Computed values

Tl4LaNp3O12 (Im-3m) by r²SCAN → effective mass of electrons 3.20 m₀
Cs2In2Bi2O (C2/m) by r²SCAN+rVV10 → effective mass of electrons 0.27 m₀
SrAg2TeSe (P3m1) by r²SCAN+rVV10 → effective mass of electrons 0.16 m₀
palmierite-type barium orthovanadate by r²SCAN → effective mass of electrons 2.60 m₀
K3Tm(PO4)2 (P2_1/m) by r²SCAN → effective mass of electrons 0.54 m₀
K3Li2NbF9 (P-3m1) by r²SCAN → effective mass of electrons 38.00 m₀
AgScP2O7 (C2) by r²SCAN → effective mass of electrons 1.30 m₀
Ba2MnNbO6 (I4/mmm) by r²SCAN+U → effective mass of electrons 0.52 m₀
BaAgF5 (P-1) by r²SCAN → effective mass of electrons 16.00 m₀
SrThN2 (R-3m) by r²SCAN → effective mass of electrons 0.46 m₀
Sr2ScO3I (P4/nmm) by r²SCAN+rVV10 → effective mass of electrons 0.65 m₀
Ba5InTe6 (C2/m) by r²SCAN+rVV10 → effective mass of electrons 11.00 m₀
Sr2LaTaN4 (Pmn2_1) by r²SCAN → effective mass of electrons 1.00 m₀
Cs3BiO3 (P2_13) by r²SCAN+rVV10 → effective mass of electrons 1.80 m₀
InTa7O19 (P-6c2) by r²SCAN → effective mass of electrons 1.70 m₀
SrAgBiS3 (P21/m) by r²SCAN+rVV10 → effective mass of electrons 0.39 m₀
Ba2Pd(PO4)2 (C2/m) by r²SCAN → effective mass of electrons 2.50 m₀
PaSbH2 (R-3m) by r²SCAN → effective mass of electrons 1.80 m₀
BaAg2Te2 (Pnma) by r²SCAN+rVV10 → effective mass of electrons 0.49 m₀
Cu2RhTeO6 (P-1) by r²SCAN → effective mass of electrons 4.60 m₀
KHgI3·H2O (Pna2_1) by r²SCAN+rVV10 → effective mass of electrons 0.34 m₀
HgRh2S4 (Fd-3m) by r²SCAN → effective mass of electrons 0.36 m₀
Na2Lu3(TeO3)4I3 (P2/c) by r²SCAN → effective mass of electrons 1.50 m₀
Rb2AgBaCl5 (Cmc2_1) by r²SCAN+rVV10 → effective mass of electrons 0.48 m₀
SrBiPuO6 (P-31c) by r²SCAN → effective mass of electrons 22.00 m₀
K4Er3ScO8 (R-3m) by r²SCAN → effective mass of electrons 0.82 m₀
barium amide (I4_1/amd) by r²SCAN → effective mass of electrons 0.50 m₀
RaCaBr4 (P2/c) by r²SCAN+rVV10 → effective mass of electrons 0.35 m₀
Rb4PbU3S12 (Im-3m) by r²SCAN+rVV10 → effective mass of electrons 4.60 m₀
LiCeOSe (P4/nmm) by r²SCAN → effective mass of electrons 4.30 m₀
NbTeI3 (P2/c) by r²SCAN+rVV10 → effective mass of electrons 1.60 m₀
C16H12F4N2 (P21/c) by r²SCAN+rVV10 → effective mass of electrons 2.80 m₀